GaN, substitutional P on the N site paired with substitutional P on the N site, charge +1, spin 1/2, about Cs symmetry, nucleus: P with 4 Ga at 2.23 to 2.29 Å, part of the defect and with the most spin, mean of 2 alike | PBEsol on HSE06 geometries (remark: this charge is never the stable one) | net spin on the atom (in its Voronoi cell) 0.241 electrons